crystal & symmetry & case & method & remark & result \\
\hline
tetragonal scheelite BiVO$_{4}$ & - & Ir$_\text{V}$, sublattice concentration 1/4 & r²SCAN & - & average distance from the impurity site to the 4 nearest atoms 1.925 Å \\
SbSeCl & - & Br$_\text{Cl}$ in a sheet, sublattice concentration 1/12 & HSE & doubtful & electron affinity 4.38 eV \\
HfZrCoSi$_{2}$ & No. 119 & - & LDA & - & D(E) averaged from about 0.4 eV below to about 0.4 eV above E$_{F}$ 0.883 states/eV per atom; spin polarization around the Fermi energy 6.96 %; largest local magnetic moment (spin contribution) 0.585 μB \\
LaB2C & R-3m & - & r²SCAN & - & a-axis lattice constant 6.715 Å; length of lattice vector c 11.95 Å \\
Cs$_{4}$SnPb$_{3}$Br$_{12}$ & No. 87 & - & LDA & - & harmonic mean of the directional hole effective masses 0.182 m_0 \\
Cd$_{2}$Hg$_{2}$Zn$_{4}$Se$_{7}$S & No. 6 & - & PET-OMAD-S (machine-learned potential) & - & E$_{form}$ -0.52 eV/atom \\
Cd$_{5}$ZnS$_{3}$Se$_{3}$ & No. 8 & V$_\text{Cd}^{0}$ (site 4 of 5), 24-atom host supercell & HSE & - & theoretical maximum bandgap in the neighbourhood of the Fermi energy 1.610 eV; theoretical energy gap between occupied and unoccupied states 0.000 eV; total magnetic moment per cell 2 μB; largest local magnetic moment (spin contribution) 0.396 μB \\
Li$_{2}$CdSiO$_{4}$ & No. 31 & In$_\text{Si}$, sublattice concentration 1/4 & GGA-PBEsol & - & theoretical maximum bandgap in the neighbourhood of the Fermi energy 2.441 eV; theoretical energy gap between occupied and unoccupied states 0.000 eV \\
Rb2SbF5 & Cmcm & (001) surface, 6.8 Å film & HSE & - & theoretical minimum direct energy gap 5.085 eV \\
PbO$_{2}$ & No. 62 & Ta$_\text{Pb}$, sublattice concentration 1/8 & TM & - & D(E) averaged from about 0.4 eV below to about 0.4 eV above E$_{F}$ 0.084 states/eV per atom \\
Ni$_{6}$AuIn$_{3}$Sn$_{2}$ & No. 25 & Ga$_\text{Sn}$ (site 1 of 2), sublattice concentration 1/4 & mBEEF & doubtful: it includes the strain energy of another functional's geometry & substitution energy -0.05 eV \\
RbK2I3 & Immm & (100) surface, 10.0 Å film & GGA-PBEsol & - & theoretical minimum direct energy gap 3.515 eV \\
MgCd$_{3}$Te$_{4}$ & No. 215 & - & r²SCAN & - & bulk elastic modulus 40 GPa \\
Bi3SbSeTe5 & R3m & I substituting for Se, 1 in 4 & HSE06+D3(BJ) & - & theoretical maximum bandgap in the neighbourhood of the Fermi energy 0.459 eV; theoretical energy gap between occupied and unoccupied states 0.000 eV \\
Ga2Al2N3As & P1 & - & r²SCAN & - & D(E) averaged from about 0.4 eV below to about 0.4 eV above E$_{F}$ 0.040 states/eV per atom \\
cubic BaSi$_{2}$ & - & Au$_\text{Si}$, sublattice concentration 1/16 & optPBE-vdW & doubtful: it includes the strain energy of another functional's geometry & substitution energy -0.89 eV \\